Calculated properties

CsRbPtC2 (P3m1), (11-20) surface, 8.2 Å film; r2SCAN; E_vac − E_CBM: 1.40 eV
monoclinic In2NbSe6Ta2 (C2, no. 5), hafnium atom occupying a tantalum lattice site, 1 in 6; HSE06; density of states within about 0.4 eV of the Fermi energy: 0.238 states/eV per atom
Cs2AuMnBr6 (I4/mmm); PBEsol; directionally averaged hole effective mass (harmonic mean): 0.256 m0; GH: 7.64 GPa; polycrystalline Young's modulus (Hill): 19.52 GPa; second-order elastic constant C11: 22.55 GPa; second-order elastic constant C12: 13.61 GPa; second-order elastic constant C13: 5.37 GPa
tetragonal GeNSc3 (P4/mbm, no. 127), (101)-oriented surface, 5.3 Å film; r2SCAN; density of states within about 0.2 eV of the Fermi energy: 0.873 states/eV per atom